According to SOGGA11-X, Cd$_{2}$Zn$_{2}$Hg$_{2}$S$_{3}$Se$_{3}$ (Cm) (remark: doubtful: it includes the strain energy of another functional's geometry) has an energy of mixing from Cd2Hg4S3Se3 and Cd2Zn4S3Se3 in the Cm structure of 12.60 meV/atom.